| Compound | Space group | System | Functional | Remark | Resistivity of a 5 nm wide square wire at 295 K [μΩ cm] | Resistivity of a 10 nm wide square wire at 295 K [μΩ cm] | Resistivity of a 20 nm wide square wire at 295 K [μΩ cm] | Resistivity of a 50 nm wide square wire at 295 K [μΩ cm] |
|---|---|---|---|---|---|---|---|---|
| LiNi2Si | Fm-3m | averaged over orientations, single crystal with fully diffuse surfaces | PBEsol + a Boltzmann size-effect model | not checked against measurements; its bulk resistivity comes from a calculation that missed its lab check | 19.3 | 12.8 | 9.38 | 7.27 |